Computed values

a 6-atom Ta cluster on bare θ-TaN(0001), ending in Ta, lowest form found, unreacted with the surface; r2SCAN+rVV10 (remark: this method missed its lab check; a larger cell may hold a lower, longer shape; the program warned about an electronic state; the slab's magnetism may be an artefact); −E_form per atom of the adsorbed cluster, relative to isolated adatoms (positive = stable): 0.66 eV; detachment energy of one atom to an isolated adatom: 1.02 eV; formation energy per atom relative to the bulk metal: 0.60 eV; E_b/n relative to isolated gas-phase atoms (positive = bound): 7.70 eV; fragmentation energy into adsorbed clusters of 4 and 2 atoms: 1.13 eV; fragmentation energy into adsorbed clusters of 3 and 3 atoms: 1.32 eV
2-atom Rh cluster on bare C54-TiSi2(001), putative ground state, reactive adsorption included; r2SCAN+rVV10 (remark: this method missed its lab check; may include a change of the surface itself; it reacts with the surface, and a lower structure may well be missing; the thin slab distorts; the surface is metastable, as it has a lower form); −E_form per atom of the adsorbed cluster, relative to isolated adatoms (positive = stable): -0.69 eV
a 5-atom Mo cluster on α-cristobalite SiO2(101) with 4.9 NH2 per nm², lowest form found, unreacted with the surface; GGA-PBEsol (remark: the same calculation in r2SCAN+rVV10 missed its lab check; may include a change of the surface itself; rests on an intact structure that is metastable against reacting with the surface; the surface is metastable, as it has a lower form); −E_form per atom of the adsorbed cluster, relative to isolated adatoms (positive = stable): 3.56 eV; detachment energy of one atom to an isolated adatom: 4.39 eV; formation energy per atom relative to the bulk metal: 3.15 eV; E_b/n relative to isolated gas-phase atoms (positive = bound): 3.97 eV; fragmentation energy into adsorbed clusters of 3 and 2 atoms: 4.15 eV
adsorbed Pt3 cluster on otherwise adsorbate-free wurtzite ZnO(10-10), most stable structure located, not reacted with the substrate; GGA-PBEsol (remark: the same calculation in r2SCAN+rVV10 missed its lab check; rests on an intact structure that is metastable against reacting with the surface; the flat form isn't level); −E_form per atom of the adsorbed cluster, relative to isolated adatoms (positive = stable): 1.21 eV; detachment energy of one atom to an isolated adatom: 2.43 eV; formation energy per atom relative to the bulk metal: 2.04 eV
Ir cluster with 5 atoms on a free-standing MoS2 single layer containing V_S at one in 16 top S sites, most stable structure located, not reacted with the substrate; r2SCAN+rVV10 (remark: this method missed its lab check; each separated part has a vacancy of its own; rests on an intact structure that is metastable against reacting with the surface); −E_form per atom of the adsorbed cluster, relative to isolated adatoms (positive = stable): -0.15 eV; detachment energy of one atom to an isolated adatom: -0.81 eV; fragmentation energy into adsorbed clusters of 3 and 2 atoms: 0.45 eV
Ru2 cluster adsorbed on Si(111) with 1 ML H (H to top Si atom ratio of 1:1), putative ground state, reactive adsorption included; r2SCAN+rVV10 (remark: this method missed its lab check; it reacts with the surface, and a lower structure may well be missing); −E_form per atom of the adsorbed cluster, relative to isolated adatoms (positive = stable): 0.49 eV; formation energy per atom relative to the bulk metal: 2.06 eV; E_b/n relative to isolated gas-phase atoms (positive = bound): 4.61 eV
a 2-atom Ti cluster on bare TiN(100), lowest form found, unreacted with the surface; RPBE (remark: the same calculation in r2SCAN+rVV10 missed its lab check); −E_form per atom of the adsorbed cluster, relative to isolated adatoms (positive = stable): 0.72 eV; detachment energy of one atom to an isolated adatom: 1.44 eV; formation energy per atom relative to the bulk metal: 1.63 eV; E_b/n relative to isolated gas-phase atoms (positive = bound): 3.18 eV
cluster of 5 Ti atoms on Cu(100), most stable structure located, not reacted with the substrate; r2SCAN+rVV10 (remark: this method missed its lab check); −E_form per atom of the adsorbed cluster, relative to isolated adatoms (positive = stable): 0.65 eV; detachment energy of one atom to an isolated adatom: 0.63 eV; formation energy per atom relative to the bulk metal: 0.78 eV; E_b/n relative to isolated gas-phase atoms (positive = bound): 4.10 eV; fragmentation energy into adsorbed clusters of 3 and 2 atoms: 0.98 eV
a 4-atom Ag cluster on bare α-Al2O3(0001), lowest form found, unreacted with the surface; HSE06+D3(BJ)//r2SCAN+rVV10 (remark: the same calculation in r2SCAN+rVV10 missed its lab check; the flat form isn't level); −E_form per atom of the adsorbed cluster, relative to isolated adatoms (positive = stable): 1.19 eV; E_b/n relative to isolated gas-phase atoms (positive = bound): 1.93 eV; fragmentation energy into adsorbed clusters of 2 and 2 atoms: 0.73 eV
a 5-atom Al cluster on bare ZrN(100), lowest form found, unreacted with the surface; RPBE (remark: the same calculation in r2SCAN+rVV10 missed its lab check); −E_form per atom of the adsorbed cluster, relative to isolated adatoms (positive = stable): 0.26 eV; detachment energy of one atom to an isolated adatom: 0.05 eV; formation energy per atom relative to the bulk metal: 0.20 eV; E_b/n relative to isolated gas-phase atoms (positive = bound): 2.96 eV; fragmentation energy into adsorbed clusters of 3 and 2 atoms: 0.12 eV
Al_6 on clean InP(110), most stable structure located, not reacted with the substrate; r2SCAN+rVV10 (remark: this method missed its lab check; may include a change of the surface itself; rests on an intact structure that is metastable against reacting with the surface; the flat form isn't level); −E_form per atom of the adsorbed cluster, relative to isolated adatoms (positive = stable): 0.56 eV; detachment energy of one atom to an isolated adatom: 0.79 eV; formation energy per atom relative to the bulk metal: 0.60 eV; E_b/n relative to isolated gas-phase atoms (positive = bound): 3.14 eV; fragmentation energy into adsorbed clusters of 4 and 2 atoms: 1.20 eV; fragmentation energy into adsorbed clusters of 3 and 3 atoms: 1.58 eV
2-atom Mo cluster on bare NiSi(010), in the setting Pnma, whose b is the shortest axis, putative ground state, reactive adsorption included; r2SCAN+rVV10 (remark: this method missed its lab check; may include a change of the surface itself; it reacts with the surface, and a lower structure may well be missing; the thin slab distorts; the surface is metastable, as it has a lower form); −E_form per atom of the adsorbed cluster, relative to isolated adatoms (positive = stable): 0.12 eV; formation energy per atom relative to the bulk metal: 0.60 eV; E_b/n relative to isolated gas-phase atoms (positive = bound): 5.38 eV